Relaxed structures from a DFT study of a Si vacancy near the interface of pseudomorphic Ge on Si(001)

They can include metastable forms and reference structures, such as a clean host or a free molecule. Learned potentials proposed many of the starting structures, and made any amorphous part.

A periodic cell (Ge120Si119), relaxed in r2SCAN:
239
Lattice="12.174 0 0 0 12.174 0 0 0 33.8162" pbc="T T T"
Ge 7.916 0.604 0.691
Ge 11.566 1.827 0.687
Ge 3.041 3.042 0.688
Ge 6.691 4.265 0.69
Ge 10.334 5.486 0.685
Ge 1.823 6.697 0.697
Ge 5.478 7.916 0.696
Ge 9.129 9.127 0.695
Ge 0.61 10.347 0.697
Ge 4.274 11.558 0.684
Ge 0.002 0.002 2.16
Ge 3.66 1.214 2.151
Ge 7.303 2.435 2.155
Ge 10.947 3.655 2.151
Ge 2.431 4.867 2.159
Ge 6.084 6.088 2.162
Ge 9.735 7.304 2.166
Ge 1.216 8.522 2.167
Ge 4.872 9.74 2.166
Ge 8.523 10.955 2.163
Ge 1.832 0.609 3.616
Ge 5.479 1.827 3.619
Ge 9.128 3.042 3.619
Ge 0.601 4.261 3.616
Ge 4.257 5.478 3.622
Ge 7.909 6.694 3.626
Ge 11.563 7.913 3.625
Ge 3.043 9.131 3.625
Ge 6.697 10.349 3.626
Ge 10.35 11.566 3.622
Ge 6.087 0.003 5.087
Ge 9.738 1.218 5.085
Ge 1.216 2.435 5.08
Ge 4.868 3.652 5.086
Ge 8.52 4.867 5.087
Ge 12.172 6.085 5.087
Ge 3.651 7.304 5.088
Ge 7.303 8.522 5.09
Ge 10.956 9.74 5.088
Ge 2.435 10.959 5.087
Ge 11.566 1.826 6.547
Ge 3.041 3.045 6.547
Ge 7.913 0.61 6.55
Ge 6.694 4.26 6.55
Ge 10.347 5.476 6.551
Ge 1.824 6.695 6.55
Ge 5.477 7.913 6.552
Ge 9.13 9.131 6.551
Ge 0.609 10.349 6.551
Ge 4.26 11.568 6.551
Ge -0.001 0.002 8.015
Ge 3.65 1.22 8.015
Ge 7.304 2.435 8.016
Ge 10.957 3.65 8.015
Ge 2.434 4.869 8.015
Ge 6.086 6.087 8.015
Ge 9.738 7.304 8.015
Ge 1.217 8.522 8.015
Ge 4.869 9.741 8.015
Ge 8.521 10.958 8.015
Ge 1.824 0.611 9.48
Ge 5.477 1.828 9.479
Ge 9.13 3.043 9.479
Ge 0.609 4.26 9.48
Ge 4.26 5.478 9.478
Ge 7.912 6.695 9.479
Ge 11.564 7.913 9.478
Ge 3.043 9.132 9.478
Ge 6.695 10.35 9.479
Ge 10.347 11.567 9.478
Ge 6.087 0.003 10.945
Ge 9.739 1.219 10.945
Ge 1.217 2.436 10.95
Ge 4.869 3.653 10.946
Ge 8.52 4.869 10.945
Ge 12.171 6.086 10.943
Ge 3.651 7.304 10.942
Ge 7.304 8.523 10.942
Ge 10.957 9.741 10.942
Ge 2.436 10.959 10.943
Ge 7.913 0.611 12.41
Ge 11.561 1.831 12.412
Ge 3.046 3.041 12.412
Ge 6.695 4.26 12.41
Ge 10.345 5.478 12.407
Ge 1.824 6.695 12.404
Ge 5.478 7.913 12.404
Ge 9.13 9.133 12.404
Ge 0.609 10.351 12.404
Ge 4.262 11.567 12.408
Ge 0.003 0.003 13.871
Ge 3.66 1.216 13.881
Ge 7.303 2.436 13.88
Ge 10.947 3.656 13.881
Ge 2.43 4.869 13.871
Ge 6.085 6.089 13.872
Ge 9.736 7.307 13.868
Ge 1.217 8.523 13.865
Ge 4.871 9.739 13.868
Ge 8.523 10.958 13.872
Ge 1.829 0.61 15.335
Ge 0.604 4.262 15.335
Ge 4.256 5.479 15.33
Ge 7.911 6.702 15.332
Ge 11.564 7.916 15.325
Ge 3.043 9.13 15.325
Ge 6.697 10.344 15.332
Ge 10.351 11.568 15.331
Ge 5.488 1.818 15.351
Ge 9.119 3.054 15.35
Ge 9.742 1.219 16.802
Ge 1.216 2.436 16.805
Ge 4.865 3.655 16.802
Ge 8.503 4.889 16.819
Ge 12.17 6.092 16.797
Ge 3.646 7.306 16.796
Ge 7.303 8.523 16.807
Ge 10.96 9.74 16.796
Ge 2.437 10.953 16.797
Ge 6.103 12.156 16.819
Si 7.939 0.589 18.226
Si 11.566 1.823 18.213
Si 3.041 3.05 18.213
Si 6.666 4.284 18.226
Si 10.346 5.491 18.211
Si 1.82 6.704 18.204
Si 5.468 7.916 18.207
Si 9.139 9.13 18.207
Si 0.613 10.342 18.205
Si 4.261 11.555 18.212
Si 7.303 2.436 19.538
Si 3.653 1.215 19.558
Si 10.954 3.659 19.559
Si 2.425 4.884 19.569
Si 6.029 6.11 19.606
Si 9.742 7.316 19.578
Si 1.216 8.523 19.576
Si 4.864 9.729 19.579
Si 8.576 10.936 19.604
Si 0.007 12.163 19.569
Si 1.827 0.608 20.922
Si 5.479 1.849 20.9
Si 9.127 3.023 20.9
Si 0.606 4.267 20.924
Si 7.897 6.697 20.915
Si 6.709 10.348 20.914
Si 4.175 5.539 21.004
Si 11.576 7.913 20.957
Si 3.03 9.133 20.958
Si 10.43 11.508 21.002
Si 6.121 0.03 22.245
Si 8.485 4.841 22.245
Si 9.762 1.203 22.267
Si 1.216 2.436 22.263
Si 4.844 3.669 22.268
Si 12.148 6.073 22.307
Si 7.303 8.523 22.279
Si 2.457 10.976 22.304
Si 3.484 7.358 22.443
Si 11.119 9.69 22.439
Si 7.935 0.609 23.619
Si 11.581 1.811 23.617
Si 3.025 3.061 23.618
Si 6.671 4.262 23.619
Si 10.299 5.428 23.596
Si 5.446 7.938 23.634
Si 9.162 9.107 23.634
Si 4.307 11.617 23.595
Si 1.556 6.793 23.899
Si 0.872 10.254 23.89
Si 3.652 1.243 24.976
Si 7.304 2.435 24.969
Si 10.955 3.629 24.976
Si 2.386 4.876 24.988
Si 6.072 6.098 24.969
Si 9.755 7.256 24.96
Si 4.853 9.789 24.96
Si 8.536 10.946 24.968
Si 0.046 12.168 24.984
Si 11.785 7.75 26.049
Si 2.83 9.288 26.054
Si 5.476 1.849 26.329
Si 9.132 3.02 26.33
Si 4.225 5.511 26.313
Si 7.914 6.681 26.323
Si 6.695 10.363 26.323
Si 10.384 11.532 26.311
Si 1.833 0.652 26.352
Si 0.6 4.216 26.354
Si 3.522 7.419 27.508
Si 11.09 9.623 27.504
Si 12.17 6.069 27.647
Si 2.438 10.973 27.646
Si 6.093 0.015 27.679
Si 9.754 1.186 27.677
Si 1.217 2.433 27.722
Si 4.854 3.683 27.678
Si 8.515 4.854 27.68
Si 7.304 8.522 27.657
Si 5.403 7.948 28.938
Si 9.208 9.095 28.934
Si 7.925 0.604 29.035
Si 6.683 4.265 29.036
Si 10.342 5.475 29.021
Si 1.82 6.714 28.989
Si 0.615 10.328 28.988
Si 4.266 11.567 29.02
Si 11.56 1.811 29.051
Si 3.048 3.057 29.051
Si 6.042 6.12 30.339
Si 8.566 10.922 30.337
Si 3.651 1.215 30.388
Si 7.304 2.434 30.392
Si 10.956 3.653 30.389
Si 2.436 4.898 30.378
Si 9.742 7.306 30.371
Si 1.217 8.521 30.374
Si 4.865 9.738 30.371
Si 12.171 12.144 30.378
Si 1.823 0.597 31.741
Si 0.611 4.272 31.741
Si 4.258 5.49 31.745
Si 7.887 6.715 31.711
Si 11.566 7.914 31.742
Si 3.042 9.129 31.742
Si 6.721 10.329 31.71
Si 10.349 11.553 31.745
Si 5.481 1.819 31.751
Si 9.127 3.05 31.751
Si 9.739 1.214 33.099
Si 1.217 2.434 33.092
Si 4.868 3.655 33.099
Si 8.503 4.886 33.085
Si 12.169 6.091 33.105
Si 3.65 7.309 33.109
Si 7.303 8.522 33.099
Si 10.957 9.734 33.109
Si 2.438 10.952 33.106
Si 6.104 12.157 33.085

A periodic cell (Ge120Si119), relaxed in r2SCAN:
239
Lattice="12.174 0 0 0 12.174 0 0 0 33.8162" pbc="T T T"
Ge 7.913 0.604 0.72
Ge 11.564 1.819 0.711
Ge 3.045 3.038 0.71
Ge 6.695 4.254 0.715
Ge 10.35 5.47 0.716
Ge 1.826 6.691 0.71
Ge 5.476 7.912 0.716
Ge 9.131 9.128 0.715
Ge 0.608 10.344 0.71
Ge 4.262 11.562 0.711
Ge 3.653 1.213 2.176
Ge 7.305 2.431 2.18
Ge 10.959 3.645 2.178
Ge 2.436 4.865 2.173
Ge 6.087 6.083 2.175
Ge 9.739 7.299 2.175
Ge 1.216 8.517 2.174
Ge 4.867 9.737 2.178
Ge 8.521 10.951 2.181
Ge 0 12.169 2.176
Ge 1.826 0.604 3.632
Ge 5.478 1.822 3.634
Ge 9.132 3.039 3.635
Ge 0.611 4.255 3.632
Ge 4.261 5.474 3.632
Ge 7.913 6.691 3.632
Ge 11.566 7.908 3.632
Ge 3.041 9.127 3.632
Ge 6.694 10.342 3.635
Ge 10.349 11.56 3.635
Ge 9.74 1.213 5.094
Ge 1.218 2.43 5.093
Ge 4.869 3.649 5.093
Ge 8.522 4.866 5.093
Ge 0.001 6.082 5.092
Ge 3.651 7.3 5.092
Ge 7.304 8.516 5.093
Ge 10.957 9.733 5.093
Ge 2.434 10.952 5.093
Ge 6.086 12.169 5.094
Ge 7.913 0.604 6.551
Ge 11.566 1.822 6.552
Ge 3.044 3.04 6.552
Ge 6.695 4.257 6.551
Ge 10.349 5.474 6.551
Ge 1.826 6.691 6.551
Ge 5.477 7.908 6.551
Ge 9.131 9.125 6.551
Ge 0.609 10.342 6.552
Ge 4.26 11.56 6.552
Ge 3.651 1.213 8.011
Ge 7.304 2.431 8.01
Ge 10.957 3.648 8.011
Ge 2.435 4.865 8.012
Ge 6.086 6.083 8.012
Ge 9.74 7.299 8.011
Ge 1.217 8.517 8.013
Ge 4.869 9.734 8.011
Ge 8.522 10.951 8.01
Ge 0.001 12.169 8.011
Ge 1.826 0.604 9.47
Ge 5.478 1.823 9.469
Ge 9.13 3.04 9.468
Ge 0.609 4.256 9.471
Ge 4.261 5.475 9.471
Ge 7.913 6.691 9.47
Ge 11.565 7.907 9.471
Ge 3.043 9.126 9.471
Ge 6.696 10.342 9.469
Ge 10.349 11.559 9.469
Ge 9.74 1.213 10.926
Ge 1.217 2.43 10.931
Ge 4.871 3.649 10.93
Ge 8.521 4.865 10.93
Ge 0.001 6.081 10.933
Ge 3.652 7.301 10.933
Ge 7.305 8.518 10.93
Ge 10.955 9.733 10.93
Ge 2.435 10.952 10.931
Ge 6.086 12.169 10.926
Ge 7.913 0.604 12.382
Ge 11.564 1.822 12.387
Ge 3.046 3.04 12.388
Ge 6.697 4.256 12.39
Ge 10.347 5.472 12.389
Ge 1.826 6.691 12.392
Ge 5.479 7.91 12.39
Ge 9.129 9.126 12.39
Ge 0.606 10.342 12.388
Ge 4.263 11.561 12.387
Ge 3.657 1.214 13.846
Ge 7.308 2.426 13.846
Ge 6.087 6.083 13.848
Ge 9.74 7.3 13.848
Ge 8.519 10.957 13.847
Ge 12.169 12.169 13.846
Ge 10.953 3.645 13.851
Ge 2.435 4.863 13.85
Ge 1.218 8.52 13.851
Ge 4.874 9.737 13.851
Ge 1.826 0.604 15.293
Ge 5.488 1.812 15.305
Ge 9.129 3.034 15.311
Ge 0.606 4.256 15.305
Ge 4.264 5.468 15.306
Ge 7.914 6.691 15.306
Ge 11.563 7.915 15.306
Ge 3.047 9.127 15.305
Ge 6.698 10.349 15.311
Ge 10.338 11.571 15.305
Ge 9.736 1.216 16.787
Ge 1.212 2.421 16.76
Ge 4.878 3.635 16.764
Ge 8.512 4.862 16.769
Ge 12.17 6.085 16.764
Ge 3.657 7.298 16.764
Ge 7.315 8.52 16.769
Ge 10.949 9.748 16.763
Ge 2.441 10.963 16.76
Ge 6.092 12.168 16.786
Si 3.049 3.007 18.15
Si 0.603 10.376 18.149
Si 7.913 0.605 18.204
Si 11.569 1.828 18.183
Si 6.691 4.252 18.183
Si 10.341 5.477 18.168
Si 1.827 6.692 18.163
Si 5.486 7.906 18.168
Si 9.136 9.131 18.183
Si 4.259 11.556 18.182
Si 0.003 0.006 19.545
Si 3.65 1.203 19.546
Si 10.96 3.665 19.53
Si 2.448 4.835 19.479
Si 6.086 6.088 19.532
Si 9.741 7.295 19.532
Si 1.205 8.549 19.479
Si 4.868 9.72 19.528
Si 7.302 2.44 19.559
Si 8.525 10.943 19.558
Si 1.826 0.604 20.924
Si 5.463 1.841 20.917
Si 9.151 3.048 20.906
Si 0.637 4.278 20.87
Si 4.23 5.489 20.868
Si 7.914 6.691 20.9
Si 11.598 7.895 20.868
Si 3.018 9.106 20.868
Si 6.676 10.335 20.906
Si 10.364 11.542 20.916
Si 0.336 6.188 22.212
Si 3.316 7.196 22.21
Si 6.069 0.001 22.261
Si 9.758 1.208 22.261
Si 1.24 2.47 22.261
Si 4.872 3.702 22.262
Si 8.63 4.904 22.264
Si 7.197 8.479 22.263
Si 10.954 9.681 22.261
Si 2.412 10.912 22.26
Si 7.913 0.604 23.61
Si 11.609 1.768 23.616
Si 2.987 3.278 23.645
Si 6.742 4.3 23.603
Si 10.569 5.519 23.571
Si 5.257 7.863 23.57
Si 9.085 9.082 23.602
Si 0.664 10.104 23.644
Si 4.217 11.614 23.616
Si 3.609 1.334 24.952
Si 7.308 2.449 24.957
Si 11.006 3.639 24.957
Si 2.313 5.233 25.015
Si 6.047 6.109 24.958
Si 9.777 7.272 24.957
Si 1.336 8.148 25.012
Si 4.82 9.742 24.956
Si 8.518 10.933 24.956
Si 0.043 12.049 24.952
Si 1.826 0.604 26.315
Si 5.467 1.844 26.311
Si 9.147 3.052 26.303
Si 4.238 5.508 26.349
Si 7.912 6.691 26.296
Si 11.587 7.872 26.349
Si 6.678 10.329 26.303
Si 10.358 11.537 26.311
Si 0.615 4.289 26.353
Si 3.037 9.091 26.35
Si 9.749 1.212 27.658
Si 1.221 2.43 27.683
Si 4.852 3.654 27.686
Si 8.511 4.866 27.673
Si 12.139 6.067 27.744
Si 3.686 7.313 27.743
Si 7.314 8.515 27.672
Si 10.974 9.727 27.685
Si 2.43 10.949 27.681
Si 6.076 12.169 27.658
Si 7.913 0.604 29.015
Si 11.561 1.826 29.038
Si 6.688 4.259 29.038
Si 9.138 9.122 29.037
Si 4.264 11.555 29.037
Si 3.04 3.033 29.051
Si 10.313 5.467 29.077
Si 1.826 6.691 29.061
Si 5.513 7.915 29.076
Si 0.612 10.348 29.051
Si 12.173 0.002 30.405
Si 3.653 1.205 30.405
Si 7.302 2.424 30.391
Si 10.944 3.638 30.415
Si 2.433 4.861 30.415
Si 6.099 6.077 30.42
Si 9.727 7.305 30.421
Si 1.219 8.52 30.414
Si 4.882 9.744 30.415
Si 8.524 10.957 30.391
Si 1.826 0.604 31.767
Si 5.481 1.817 31.762
Si 9.12 3.029 31.771
Si 0.602 4.253 31.77
Si 4.263 5.471 31.771
Si 7.913 6.691 31.788
Si 11.563 7.911 31.771
Si 3.05 9.128 31.77
Si 6.706 10.352 31.771
Si 10.345 11.563 31.762
Si 6.092 -0.001 33.128
Si 9.734 1.208 33.128
Si 1.217 2.429 33.125
Si 4.873 3.643 33.123
Si 8.524 4.859 33.131
Si 12.172 6.082 33.125
Si 3.654 7.3 33.125
Si 7.302 8.523 33.131
Si 10.954 9.738 33.123
Si 2.436 10.953 33.125

A periodic cell (Ge120Si119), relaxed in r2SCAN:
239
Lattice="12.174 0 0 0 12.174 0 0 0 33.8162" pbc="T T T"
Ge 7.903 0.64 0.682
Ge 11.552 1.856 0.687
Ge 3.024 3.07 0.691
Ge 6.674 4.282 0.686
Ge 10.324 5.506 0.682
Ge 1.809 6.718 0.696
Ge 5.461 7.934 0.693
Ge 9.117 9.154 0.691
Ge 0.595 10.372 0.696
Ge 4.245 11.588 0.698
Ge 12.16 0.028 2.157
Ge 3.636 1.242 2.159
Ge 7.288 2.458 2.155
Ge 10.937 3.68 2.153
Ge 2.419 4.892 2.163
Ge 6.071 6.107 2.159
Ge 9.725 7.328 2.159
Ge 1.204 8.545 2.163
Ge 4.857 9.76 2.163
Ge 8.511 10.985 2.153
Ge 1.816 0.626 3.621
Ge 5.469 1.841 3.619
Ge 9.119 3.06 3.617
Ge 0.593 4.278 3.619
Ge 4.25 5.493 3.622
Ge 7.901 6.71 3.618
Ge 11.554 7.928 3.621
Ge 3.034 9.145 3.623
Ge 6.689 10.366 3.617
Ge 10.339 11.583 3.618
Ge 6.08 0.015 5.085
Ge 9.73 1.233 5.084
Ge 1.207 2.452 5.085
Ge 4.862 3.666 5.085
Ge 8.513 4.884 5.084
Ge 12.164 6.102 5.087
Ge 3.644 7.319 5.088
Ge 7.297 8.538 5.084
Ge 10.948 9.755 5.085
Ge 2.427 10.973 5.087
Ge 7.91 0.615 6.548
Ge 11.561 1.833 6.548
Ge 3.04 3.05 6.548
Ge 6.692 4.267 6.548
Ge 10.343 5.484 6.549
Ge 1.821 6.701 6.549
Ge 5.474 7.92 6.548
Ge 9.126 9.136 6.547
Ge 0.604 10.354 6.548
Ge 4.258 11.571 6.548
Ge -0.001 0.007 8.014
Ge 3.652 1.224 8.014
Ge 7.304 2.441 8.014
Ge 10.956 3.658 8.015
Ge 2.434 4.875 8.015
Ge 6.084 6.093 8.014
Ge 9.735 7.31 8.015
Ge 1.214 8.527 8.015
Ge 4.867 9.745 8.017
Ge 8.519 10.962 8.015
Ge 1.831 0.605 9.476
Ge 5.483 1.823 9.478
Ge 9.134 3.041 9.478
Ge 0.615 4.256 9.478
Ge 4.265 5.474 9.48
Ge 7.914 6.692 9.478
Ge 11.566 7.908 9.477
Ge 3.044 9.125 9.478
Ge 6.697 10.343 9.479
Ge 10.35 11.562 9.475
Ge 9.746 1.215 10.943
Ge 1.229 2.43 10.945
Ge 4.878 3.648 10.947
Ge 8.526 4.866 10.945
Ge 0.004 6.081 10.943
Ge 3.654 7.298 10.946
Ge 7.303 8.515 10.948
Ge 10.959 9.736 10.942
Ge 2.44 10.953 10.943
Ge 6.094 12.172 10.947
Ge 7.925 0.599 12.407
Ge 11.578 1.814 12.404
Ge 3.059 3.026 12.413
Ge 6.709 4.247 12.412
Ge 10.359 5.463 12.407
Ge 1.834 6.677 12.409
Ge 5.483 7.894 12.414
Ge 9.136 9.119 12.403
Ge 0.616 10.334 12.402
Ge 4.269 11.552 12.406
Ge 3.674 1.201 13.881
Ge 7.325 2.424 13.881
Ge 10.972 3.637 13.874
Ge 2.444 4.849 13.878
Ge 6.09 6.066 13.883
Ge 9.748 7.292 13.866
Ge 1.225 8.507 13.867
Ge 4.876 9.726 13.873
Ge 8.533 10.946 13.872
Ge 0.013 12.162 13.868
Ge 1.841 0.585 15.33
Ge 5.507 1.8 15.344
Ge 9.157 3.018 15.344
Ge 0.625 4.231 15.342
Ge 4.271 5.439 15.349
Ge 7.931 6.675 15.329
Ge 11.578 7.892 15.328
Ge 3.054 9.105 15.33
Ge 6.709 10.331 15.331
Ge 10.365 11.545 15.328
Ge 9.77 1.191 16.813
Ge 1.232 2.401 16.812
Ge 4.875 3.607 16.825
Ge 8.542 4.854 16.799
Ge 0.014 6.067 16.795
Ge 3.661 7.278 16.799
Ge 7.321 8.504 16.79
Ge 10.977 9.721 16.794
Ge 2.447 10.933 16.797
Ge 6.123 12.151 16.818
Si 7.962 0.567 18.234
Si 11.594 1.779 18.233
Si 3.048 2.974 18.242
Si 6.72 4.231 18.202
Si 10.373 5.455 18.21
Si 1.839 6.664 18.208
Si 5.5 7.889 18.191
Si 9.153 9.11 18.199
Si 0.628 10.316 18.209
Si 4.278 11.544 18.197
Si 6.104 6.063 19.547
Si 4.892 9.721 19.534
Si 3.632 1.132 19.622
Si 7.328 2.407 19.561
Si 10.977 3.625 19.564
Si 2.443 4.829 19.562
Si 9.757 7.293 19.557
Si 1.241 8.495 19.567
Si 8.592 10.911 19.606
Si 0.031 12.121 19.604
Si 5.487 1.803 20.907
Si 9.157 3.004 20.927
Si 0.629 4.206 20.935
Si 4.278 5.451 20.903
Si 7.934 6.674 20.909
Si 11.59 7.888 20.935
Si 3.084 9.121 20.907
Si 6.715 10.333 20.9
Si 1.829 0.443 21.047
Si 10.443 11.464 21.024
Si 3.658 7.286 22.239
Si 7.313 8.51 22.25
Si 9.777 1.168 22.286
Si 1.226 2.363 22.289
Si 4.875 3.637 22.262
Si 8.544 4.848 22.269
Si 0.034 6.068 22.272
Si 6.098 12.162 22.256
Si 11.107 9.637 22.453
Si 2.354 10.721 22.478
Si 7.919 0.594 23.618
Si 3.02 3.109 23.617
Si 6.698 4.265 23.614
Si 10.376 5.45 23.625
Si 1.775 6.963 23.604
Si 5.476 7.93 23.604
Si 9.14 9.103 23.62
Si 4.253 11.577 23.592
Si 11.614 1.669 23.669
Si 0.922 9.419 24.315
Si 2.385 5.026 24.913
Si 3.623 1.248 24.956
Si 7.3 2.435 24.966
Si 10.979 3.587 24.963
Si 6.079 6.107 24.96
Si 9.745 7.296 24.985
Si 4.857 9.772 24.958
Si 8.52 10.944 24.975
Si 0.05 11.902 24.98
Si 11.64 8.146 26.109
Si 2.889 9.242 26.129
Si 1.789 0.631 26.309
Si 5.454 1.853 26.311
Si 9.123 3.063 26.319
Si 0.6 4.334 26.291
Si 4.223 5.532 26.295
Si 7.901 6.713 26.323
Si 6.682 10.365 26.329
Si 10.335 11.586 26.343
Si 12.171 6.25 27.537
Si 1.197 2.493 27.647
Si 3.554 7.41 27.557
Si 2.409 10.988 27.65
Si 6.064 0.027 27.673
Si 9.718 1.248 27.679
Si 4.843 3.697 27.655
Si 8.511 4.897 27.673
Si 7.281 8.541 27.679
Si 10.912 9.751 27.674
Si 7.891 0.639 29.035
Si 11.554 1.871 29.018
Si 3.023 3.076 29.017
Si 6.672 4.295 29.02
Si 10.366 5.569 28.959
Si 1.794 6.752 28.977
Si 5.405 7.965 28.973
Si 9.102 9.154 29.046
Si 0.58 10.381 29.014
Si 4.24 11.585 29.025
Si 10.95 3.726 30.344
Si 12.158 0.038 30.378
Si 3.626 1.248 30.377
Si 7.277 2.471 30.385
Si 2.407 4.922 30.353
Si 6.036 6.135 30.351
Si 9.718 7.331 30.387
Si 1.195 8.559 30.374
Si 4.844 9.766 30.385
Si 8.496 10.987 30.394
Si 1.808 0.639 31.747
Si 5.455 1.853 31.746
Si 9.121 3.096 31.72
Si 0.593 4.303 31.73
Si 4.23 5.512 31.732
Si 7.875 6.728 31.727
Si 11.549 7.945 31.745
Si 3.019 9.158 31.747
Si 10.334 11.6 31.744
Si 6.674 10.374 31.753
Si 6.064 0.028 33.105
Si 9.725 1.263 33.087
Si 1.199 2.473 33.093
Si 4.842 3.684 33.094
Si 8.491 4.904 33.09
Si 12.156 6.119 33.102
Si 3.631 7.332 33.104
Si 7.286 8.547 33.103
Si 10.941 9.772 33.103
Si 2.417 10.985 33.105
